First-principles data

[r2SCAN, against HSE06's band edges] PdSi64 (space group P-43m), interstitial F: defect's donor level, below the conduction-band bottom = 0.21 eV, defect's acceptor level, above the valence-band top = 0.91 eV, defect's deepest level, from the nearer band edge = 0.21 eV
[DFT-r2SCAN] Sc2ZrN3 (space group P-3m1): density = 5.33 g/cm³, cohesive energy = 6.82 eV/atom, states at Fermi level = 0.164 per eV per atom